Calculated properties

perovskite-type CaTiO₃ in which germanium replaces 1 of the titanium atoms in 8 formula units, fully relaxed, space group P1̄, pseudocubic a ≤ b ≤ c, single-domain response at constant strain, 0 K
functional: LDA
remark: the same calculation in r2SCAN+rVV10 missed its lab check; r2SCAN+rVV10 overestimates undoped CaTiO3's permittivity
effective dielectric constant along the c axis over a ±1 MV/cm field range: 105
polarization change ΔP along c under an applied field of 1 MV/cm: 9.19 μC/cm²
Wst (1 MV/cm, E ∥ c): 4.19 J/cm³

SrHfO₃ in its perovskite form, (110)-oriented film under 0% biaxial strain, space group P1̄, pseudocubic axes with a ≤ b, single domain, 0 K, constant strain
functional: r²SCAN+rVV10 with PBEsol's Born charges and ε∞
remark: not checked against measurements
large-signal εr (E ⊥ film plane, ±1 MV/cm): 27.8
out-of-plane polarization change ΔP⊥ under an applied field of 1 MV/cm: 2.38 μC/cm²
out-of-plane Wst at 1 MV/cm: 1.19 J/cm³

rutile-structured TiO₂ with Ti-site Ge substitution (1 in 8 f.u.), stress-free, space group C2/m, the ideal rutile cell's axes a ≤ b, single domain at 0 K and fixed strain
functional: r²SCAN+rVV10 with PBEsol's Born charges and ε∞
remark: this method missed its lab check; undoped rutile TiO2 comes out much too soft
effective dielectric constant along the c axis over a ±1 MV/cm field range: 142
polarization change ΔP along c under an applied field of 1 MV/cm: 12.50 μC/cm²
Wst (1 MV/cm, E ∥ c): 5.98 J/cm³

SrTiO₃ (perovskite, 8 f.u.) with 1 Y-for-Ti and 1 Nb-for-Ti substitutions, most stable configuration found, fully relaxed, P1 symmetry, pseudocubic a ≤ b ≤ c, clamped single-domain values at 0 K
functional: LDA
remark: the same calculation in r2SCAN+rVV10 missed its lab check; the field probably drives it into or near another form; the cell is polar, so this may be a frozen ferroelectric's response; omits the quantum motion that keeps real SrTiO3 non-polar
b-axis relative permittivity between −1 and +1 MV/cm: 130
induced polarization along b at 1 MV/cm (stiffer sense): 5.02 μC/cm²
energy storage density at 1 MV/cm along b, in the stiffer direction: 2.35 J/cm³
field-induced polarization at 1 MV/cm along b in the softer sense: 17.81 μC/cm²
Wst (1 MV/cm, E ∥ b, softer sense): 10.90 J/cm³

rutile TiO2, (101) film at +0.5% biaxial strain, space group P1, the ideal rutile cell's axes, single domain at 0 K and fixed strain
functional: r²SCAN+rVV10 with PBEsol's Born charges and ε∞
remark: this method missed its lab check; its symmetry isn't settled; undoped rutile TiO2 comes out much too soft
large-signal εr (E ⊥ film plane, ±1 MV/cm): 291
induced out-of-plane polarisation at a field of 1 MV/cm, in the stiffer sense: 25.58 μC/cm²
dielectric energy storage density under 1 MV/cm perpendicular to the film for the stiffer field sign: 10.47 J/cm³

16-formula-unit anatase TiO₂ cell containing 1 Mg_Ti and 1 oxygen vacancy (V_O), lowest arrangement found, stress-free, space group Pm, the ideal anatase cell's axes a ≤ b, single domain at 0 K and fixed strain
functional: LDA
remark: the same calculation in r2SCAN+rVV10 missed its lab check; the cell is polar, so this may be a frozen ferroelectric's response
b-axis relative permittivity between −1 and +1 MV/cm: 47.5
induced polarization along b at 1 MV/cm (stiffer sense): 4.10 μC/cm²
energy storage density at 1 MV/cm along b, in the stiffer direction: 2.04 J/cm³
field-induced polarization at 1 MV/cm along b in the softer sense: 4.13 μC/cm²
Wst (1 MV/cm, E ∥ b, softer sense): 2.06 J/cm³

perovskite-type SrTiO₃ in which barium replaces 3 of the strontium atoms in 4 formula units, lowest arrangement found, (111) film clamped to the lattice of SrRuO3, space group Pm, pseudocubic axes a ≤ b ≤ c, single domain at 0 K and fixed strain
functional: PBEsol
remark: the same calculation in r2SCAN+rVV10 missed its lab check; for one orientation of the dopants; seems to include a switch that may be irreversible; the cell is polar, so this may be a frozen ferroelectric's response; omits the quantum motion that keeps real SrTiO3 non-polar
large-signal εr (E ⊥ film plane, ±1 MV/cm): 378
induced out-of-plane polarisation at a field of 1 MV/cm, in the stiffer sense: 5.28 μC/cm²
dielectric energy storage density under 1 MV/cm perpendicular to the film for the stiffer field sign: 2.49 J/cm³

rutile cell of 8 TiO₂ formula units with 2 Ti replaced with Al and 1 O atom removed, single-domain (101) thin film coherent with RuO₂, at 0 K and constant strain, energetically preferred among sampled configurations, P1 structure, axes of the rutile parent cell
functional: PBEsol
remark: the same calculation in r2SCAN+rVV10 missed its lab check; undoped rutile TiO2 comes out much too soft
large-signal εr (E ⊥ film plane, ±1 MV/cm): 66.0
induced out-of-plane polarisation at a field of 1 MV/cm, in the stiffer sense: 5.53 μC/cm²
dielectric energy storage density under 1 MV/cm perpendicular to the film for the stiffer field sign: 2.69 J/cm³

layered perovskite Sr₂TiO₄ (Ruddlesden-Popper type) with Ba occupying 2 of the Sr sites in every 4 formula units, lowest arrangement found, stress-free, space group Pmma, the ideal Ruddlesden-Popper cell's axes a ≤ b, single domain at 0 K and fixed strain
functional: PBEsol
remark: the same calculation in r2SCAN+rVV10 missed its lab check
b-axis relative permittivity between −1 and +1 MV/cm: 110
b-axis polarization induced by an electric field of 1 MV/cm: 9.67 μC/cm²
b-axis energy storage density (ESD) at 1 MV/cm: 4.31 J/cm³

(001)-oriented TiO₂/HfO₂ superlattice in the rutile structure, 7 and 1 cation planes in turn, stress-free, space group Pmna, the ideal rutile cell's axes a ≤ b, single domain at 0 K and fixed strain
functional: r²SCAN+rVV10 with PBEsol's Born charges and ε∞
remark: this method missed its lab check; undoped rutile TiO2 comes out much too soft
dielectric constant κ normal to the layers, averaged over the field range ±1 MV/cm: 214
induced polarization P_ind (1 MV/cm, E ⊥ layers): 18.88 μC/cm²
energy-storage density W at E = 1 MV/cm (E ⊥ layers): 8.59 J/cm³

rock-salt polymorph of MgO, single-domain R3̄m phase at 0 K, (111) thin film with +2% in-plane biaxial strain, axes apc ≤ bpc ≤ cpc, strain held fixed
functional: PBEsol
remark: not checked against measurements; r2SCAN+rVV10 misses the rise in permittivity seen in real (Be,Mg)O films
large-signal εr (E ⊥ film plane, ±1 MV/cm): 11.2
out-of-plane polarization change ΔP⊥ under an applied field of 1 MV/cm: 0.90 μC/cm²
out-of-plane Wst at 1 MV/cm: 0.45 J/cm³

perovskite-type SrTiO₃ in which barium replaces 3 of the strontium atoms in 4 formula units, lowest arrangement found, (001) film at -3% biaxial strain, space group P4mm, pseudocubic axes a ≤ b, single domain at 0 K and fixed strain
functional: r²SCAN+rVV10 with PBEsol's Born charges and ε∞
remark: this method missed its lab check; for one orientation of the dopants; the cell is polar, so this may be a frozen ferroelectric's response; omits the quantum motion that keeps real SrTiO3 non-polar
large-signal εr (E ⊥ film plane, ±1 MV/cm): 21.2
induced out-of-plane polarisation at a field of 1 MV/cm, in the stiffer sense: 1.76 μC/cm²
dielectric energy storage density under 1 MV/cm perpendicular to the film for the stiffer field sign: 0.87 J/cm³

perovskite SrTiO₃ with 1 Al substituting for Ti and 1 H interstitial per 4 formula units, most stable configuration found, fully relaxed, P1 symmetry, pseudocubic a ≤ b ≤ c, clamped single-domain values at 0 K
functional: PBEsol
remark: the same calculation in r2SCAN+rVV10 missed its lab check; seems to include a switch that may be irreversible; the cell is polar, so this may be a frozen ferroelectric's response; omits the quantum motion that keeps real SrTiO3 non-polar
b-axis relative permittivity between −1 and +1 MV/cm: 139
induced polarization along b at 1 MV/cm (stiffer sense): 7.05 μC/cm²
energy storage density at 1 MV/cm along b, in the stiffer direction: 2.92 J/cm³
field-induced polarization at 1 MV/cm along b in the softer sense: 17.40 μC/cm²
Wst (1 MV/cm, E ∥ b, softer sense): 3.66 J/cm³

TiO₂ in its rutile form, (110) film clamped to the lattice of WO2, space group Imma, the ideal rutile cell's axes a ≤ b, single domain at 0 K and fixed strain
functional: PBEsol
remark: the same calculation in r2SCAN+rVV10 missed its lab check; undoped rutile TiO2 comes out much too soft
large-signal εr (E ⊥ film plane, ±1 MV/cm): 74.2
out-of-plane polarization change ΔP⊥ under an applied field of 1 MV/cm: 6.48 μC/cm²
out-of-plane Wst at 1 MV/cm: 3.18 J/cm³

SrTiO₃ in its perovskite form, (001) film clamped to the lattice of CaRuO3, space group I4cm, pseudocubic axes a ≤ b, single domain at 0 K and fixed strain
functional: LDA
remark: the same calculation in r2SCAN+rVV10 missed its lab check; seems to include a switch that may be irreversible; the cell is polar, so this may be a frozen ferroelectric's response; omits the quantum motion that keeps real SrTiO3 non-polar
large-signal εr (E ⊥ film plane, ±1 MV/cm): 276
induced out-of-plane polarisation at a field of 1 MV/cm, in the stiffer sense: 5.63 μC/cm²
dielectric energy storage density under 1 MV/cm perpendicular to the film for the stiffer field sign: 2.60 J/cm³

rutile-structured TiO₂ with Ti-site Hf substitution (1 in 8 f.u.), (001) film at +2% biaxial strain, space group P1, the ideal rutile cell's axes a ≤ b, single domain at 0 K and fixed strain
functional: PBEsol
remark: the same calculation in r2SCAN+rVV10 missed its lab check; functionals disagree on how polar it is; the cell is polar, so this may be a frozen ferroelectric's response; undoped rutile TiO2 comes out much too soft
large-signal εr (E ⊥ film plane, ±1 MV/cm): 207
induced out-of-plane polarisation at a field of 1 MV/cm, in the stiffer sense: 18.03 μC/cm²
dielectric energy storage density under 1 MV/cm perpendicular to the film for the stiffer field sign: 8.68 J/cm³

NaCl-type MgO with 2 Ca substituted for Mg per 16 formula units, one quasi-random cell, stress-free, space group Fmmm, pseudocubic axes a ≤ b ≤ c, single domain at 0 K and fixed strain
functional: PBEsol
remark: not checked against measurements; r2SCAN+rVV10 misses the rise in permittivity seen in real (Be,Mg)O films
effective dielectric constant along the c axis over a ±1 MV/cm field range: 12.2
polarization change ΔP along c under an applied field of 1 MV/cm: 0.99 μC/cm²
Wst (1 MV/cm, E ∥ c): 0.50 J/cm³

anatase TiO2, (001) film strained 50% of the way to the lattice of SrVO3, space group I41/amd, the ideal anatase cell's axes a ≤ b, single domain at 0 K and fixed strain
functional: PBEsol
remark: the same calculation in r2SCAN+rVV10 missed its lab check
large-signal εr (E ⊥ film plane, ±1 MV/cm): 29.4
out-of-plane polarization change ΔP⊥ under an applied field of 1 MV/cm: 2.52 μC/cm²
out-of-plane Wst at 1 MV/cm: 1.26 J/cm³

perovskite-type SrTiO₃ in which zirconium replaces 1 of the titanium atoms in 4 formula units, single-domain (110) thin film, 0% in-plane biaxial strain, P1 structure, pseudocubic notation with a ≤ b, 0 K, strain held fixed
functional: PBEsol
remark: the same calculation in r2SCAN+rVV10 missed its lab check; for one orientation of the dopants; seems to include a switch that may be irreversible; the cell is polar, so this may be a frozen ferroelectric's response; omits the quantum motion that keeps real SrTiO3 non-polar
large-signal εr (E ⊥ film plane, ±1 MV/cm): 249
induced out-of-plane polarisation at a field of 1 MV/cm, in the stiffer sense: 5.70 μC/cm²
dielectric energy storage density under 1 MV/cm perpendicular to the film for the stiffer field sign: 2.71 J/cm³

12-formula-unit anatase TiO₂ cell containing 2 Nd_Ti and 1 oxygen vacancy (V_O), minimum-energy configuration among those examined, no residual stress, sp. gr. P1, anatase parent-cell axes (a ≤ b), monodomain at constant strain and 0 K
functional: PBEsol
remark: the same calculation in r2SCAN+rVV10 missed its lab check; the anatase cell is partly reconstructed
large-signal permittivity along a over ±1 MV/cm: 35.3
induced polarization along the a axis at 1 MV/cm for the stiffer field polarity: 3.02 μC/cm²
dielectric energy density under 1 MV/cm applied in the less polarizable sense along a: 1.50 J/cm³
field-induced polarization along a at 1 MV/cm (softer sense): 3.05 μC/cm²
stored energy density at 1 MV/cm along a (softer field polarity): 1.51 J/cm³

perovskite CdSnO3, stress-free, space group Pnma, pseudocubic axes a ≤ b ≤ c, single domain at 0 K and fixed strain
functional: PBEsol
remark: not checked against measurements; the gap is narrow, which makes responses unsure
effective dielectric constant along the c axis over a ±1 MV/cm field range: 90.2
polarization change ΔP along c under an applied field of 1 MV/cm: 7.89 μC/cm²
Wst (1 MV/cm, E ∥ c): 3.54 J/cm³

rutile cell of 16 TiO₂ formula units with 2 Ti replaced with Al and 1 O atom removed, most stable of the arrangements considered, (100) epilayer, +1% equibiaxial strain, symmetry P1, directions of the ideal rutile lattice, one domain at 0 K, strain held constant
functional: PBEsol
remark: the same calculation in r2SCAN+rVV10 missed its lab check; the rutile cell can't hold a distortion that may lower it; the cell is polar, so this may be a frozen ferroelectric's response; undoped rutile TiO2 comes out much too soft
large-signal εr (E ⊥ film plane, ±1 MV/cm): 91.7
induced out-of-plane polarisation at a field of 1 MV/cm, in the stiffer sense: 7.80 μC/cm²
dielectric energy storage density under 1 MV/cm perpendicular to the film for the stiffer field sign: 3.89 J/cm³

a (001) superlattice of rutile TiO2 and GeO2, 2 and 1 cation planes in turn, stress-free, space group P21/c, the ideal rutile cell's axes a ≤ b, single domain at 0 K and fixed strain
functional: LDA
remark: the same calculation in r2SCAN+rVV10 missed its lab check; its symmetry isn't settled; undoped rutile TiO2 comes out much too soft
dielectric constant κ normal to the layers, averaged over the field range ±1 MV/cm: 54.7
induced polarization P_ind (1 MV/cm, E ⊥ layers): 4.76 μC/cm²
energy-storage density W at E = 1 MV/cm (E ⊥ layers): 2.36 J/cm³

16-formula-unit anatase TiO₂ cell containing 2 Nd_Ti and 1 oxygen vacancy (V_O), minimum-energy configuration among those examined, no residual stress, sp. gr. P1, anatase parent-cell axes (a ≤ b), monodomain at constant strain and 0 K
functional: LDA
remark: the same calculation in r2SCAN+rVV10 missed its lab check; the cell is polar, so this may be a frozen ferroelectric's response
b-axis relative permittivity between −1 and +1 MV/cm: 63.1
induced polarization along b at 1 MV/cm (stiffer sense): 4.66 μC/cm²
energy storage density at 1 MV/cm along b, in the stiffer direction: 2.05 J/cm³
field-induced polarization at 1 MV/cm along b in the softer sense: 6.33 μC/cm²
Wst (1 MV/cm, E ∥ b, softer sense): 2.07 J/cm³

perovskite-type CaTiO₃ in which tin replaces 6 of the titanium atoms in 8 formula units, single quasirandom supercell, lattice fixed at its zero-stress parameters, P21 symmetry, a ≤ b ≤ c in pseudocubic notation, single-domain state at 0 K
functional: PBEsol
remark: not checked against measurements; r2SCAN+rVV10 overestimates undoped CaTiO3's permittivity
b-axis relative permittivity between −1 and +1 MV/cm: 28.5
induced polarization along b at 1 MV/cm (stiffer sense): 2.35 μC/cm²
energy storage density at 1 MV/cm along b, in the stiffer direction: 1.16 J/cm³
field-induced polarization at 1 MV/cm along b in the softer sense: 2.52 μC/cm²
Wst (1 MV/cm, E ∥ b, softer sense): 1.27 J/cm³

perovskite-type BaTiO₃ in which hafnium replaces 3 of the titanium atoms in 8 formula units, one quasi-random cell, stress-free, space group Cm, pseudocubic axes a ≤ b ≤ c, single domain at 0 K and fixed strain
functional: LDA
remark: the same calculation in r2SCAN+rVV10 missed its lab check; the cell is polar, so this may be a frozen ferroelectric's response
large-signal permittivity along a over ±1 MV/cm: 53.6
induced polarization along the a axis at 1 MV/cm for the stiffer field polarity: 4.39 μC/cm²
dielectric energy density under 1 MV/cm applied in the less polarizable sense along a: 2.15 J/cm³
field-induced polarization along a at 1 MV/cm (softer sense): 4.92 μC/cm²
stored energy density at 1 MV/cm along a (softer field polarity): 2.53 J/cm³

anatase TiO2 with 3 Sn for Ti in 8 formula units, one quasi-random cell, stress-free, space group P2, the ideal anatase cell's axes a ≤ b, single domain at 0 K and fixed strain
functional: LDA
remark: the same calculation in r2SCAN+rVV10 missed its lab check
b-axis relative permittivity between −1 and +1 MV/cm: 35.0
induced polarization along b at 1 MV/cm (stiffer sense): 2.99 μC/cm²
energy storage density at 1 MV/cm along b, in the stiffer direction: 1.48 J/cm³
field-induced polarization at 1 MV/cm along b in the softer sense: 3.02 μC/cm²
Wst (1 MV/cm, E ∥ b, softer sense): 1.48 J/cm³

(001)-oriented TiO₂/SnO₂ superlattice in the rutile structure, 5 and 1 cation planes in turn, stress-free, space group Cmcm, the ideal rutile cell's axes a ≤ b, single domain at 0 K and fixed strain
functional: r²SCAN+rVV10 with PBEsol's Born charges and ε∞
remark: this method missed its lab check; the rutile cell can't hold a distortion that may lower it; undoped rutile TiO2 comes out much too soft
dielectric constant κ normal to the layers, averaged over the field range ±1 MV/cm: 183
induced polarization P_ind (1 MV/cm, E ⊥ layers): 16.07 μC/cm²
energy-storage density W at E = 1 MV/cm (E ⊥ layers): 6.81 J/cm³

vanadium- and nitrogen-doped TiO₂ anatase (1 V in place of titanium and 1 N in place of oxygen in 8 formula units), energetically preferred among the configurations studied, no residual stress, space group No. 8 (Cm), a ≤ b (ideal anatase host axes), monodomain at 0 K with strain held fixed
functional: LDA
remark: the same calculation in r2SCAN+rVV10 missed its lab check
b-axis relative permittivity between −1 and +1 MV/cm: 48.4
induced polarization along b at 1 MV/cm (stiffer sense): 4.14 μC/cm²
energy storage density at 1 MV/cm along b, in the stiffer direction: 2.05 J/cm³
field-induced polarization at 1 MV/cm along b in the softer sense: 4.25 μC/cm²
Wst (1 MV/cm, E ∥ b, softer sense): 2.12 J/cm³

perovskite (SrTiO₃)_4 containing 1 Ti-site Al and 1 O-site F, most stable configuration found, fully relaxed, P4 symmetry, pseudocubic a ≤ b ≤ c, clamped single-domain values at 0 K
functional: PBEsol
remark: the same calculation in r2SCAN+rVV10 missed its lab check; the cell is polar, so this may be a frozen ferroelectric's response; omits the quantum motion that keeps real SrTiO3 non-polar
b-axis relative permittivity between −1 and +1 MV/cm: 99.9
b-axis polarization induced by an electric field of 1 MV/cm: 8.76 μC/cm²
b-axis energy storage density (ESD) at 1 MV/cm: 3.74 J/cm³

BaTiO₃ in its perovskite form, single-domain R3m phase at 0 K, (111) thin film with 0% in-plane biaxial strain, axes apc ≤ bpc ≤ cpc, strain held fixed
functional: LDA
remark: the same calculation in r2SCAN+rVV10 missed its lab check; functionals give different space groups; seems to include a switch that may be irreversible; the cell is polar, so this may be a frozen ferroelectric's response
large-signal εr (E ⊥ film plane, ±1 MV/cm): 202
induced out-of-plane polarisation at a field of 1 MV/cm, in the stiffer sense: 11.56 μC/cm²
dielectric energy storage density under 1 MV/cm perpendicular to the film for the stiffer field sign: 6.66 J/cm³

perovskite (SrTiO₃)_4 containing 1 Ti-site Y and 1 O-site F, most stable configuration found, fully relaxed, P1 symmetry, pseudocubic a ≤ b ≤ c, clamped single-domain values at 0 K
functional: LDA
remark: the same calculation in r2SCAN+rVV10 missed its lab check; the cell is polar, so this may be a frozen ferroelectric's response; omits the quantum motion that keeps real SrTiO3 non-polar
large-signal permittivity along a over ±1 MV/cm: 96.8
induced polarization along the a axis at 1 MV/cm for the stiffer field polarity: 5.88 μC/cm²
dielectric energy density under 1 MV/cm applied in the less polarizable sense along a: 2.65 J/cm³
field-induced polarization along a at 1 MV/cm (softer sense): 11.08 μC/cm²
stored energy density at 1 MV/cm along a (softer field polarity): 5.50 J/cm³